* thermal ALD Mo on Mo(110), pulse sequence MoOCl$_{3}$ → NH$_{3}$ → H$_{2}$, doses: 10 Pa for 2 s then 100 Pa for 10 s then 100 Pa for 10 s, with 5 s purges: a mean-field microkinetic model on rev-vdW-DF2 (worse than guessing on published processes) (remark: this model missed its lab check; saturation is unsure, as dense layers rebuild the surface; by-products leave only because the model's crowding weakens their binding; unlimited, CVD-like growth from an endless supply of gas, with solid MoN favoured) net Mo atom uptake per ALD cycle at 300 °C 0.18 atoms/nm²
* thermal ALD of MoSi$_{2}$ on the Si-terminated (112) face of MoSi$_{2}$ in its tetragonal structure (MoBr$_{4}$ pulse then SiH$_{3}$CH$_{3}$ pulse), doses: 10 Pa for 2 s then 100 Pa for 10 s, with 5 s purges: a mean-field microkinetic model on RPBE//rev-vdW-DF2 (worse than guessing on published processes) (remark: this model missed its lab check; growth from the precursor alone may be false; some by-products' volatility is assumed; saturation is unsure, as dense layers rebuild the surface; no growth of MoSi2; that may be false, as this functional puts deposition too far uphill; not yet steady) net Mo atom uptake per ALD cycle at 100 °C 0.00 atoms/nm², net Si atom uptake per ALD cycle at 100 °C -0.0054 atoms/nm², net Mo atom uptake per ALD cycle at 200 °C 0.00 atoms/nm², net Si atom uptake per ALD cycle at 200 °C 0.00 atoms/nm²
* thermal ALD of Mo3Si on Si-terminated Mo3Si(110) from MoF5, then SiH4, doses: 10 Pa for 2 s then 100 Pa for 10 s, with 5 s purges: a mean-field microkinetic model on rev-vdW-DF2 (worse than guessing on published processes) (remark: this model missed its lab check; growth from the precursor alone may be false; some by-products' volatility is assumed; saturation is unsure, as dense layers rebuild the surface; by-products leave only because the model's crowding weakens their binding; self-limited growth, off the film's composition; the outcome rests on a by-product's vapour pressure, which is very unsure) net Mo atom uptake per ALD cycle at 100 °C 0.33 atoms/nm², net Si atom uptake per ALD cycle at 100 °C 0.66 atoms/nm²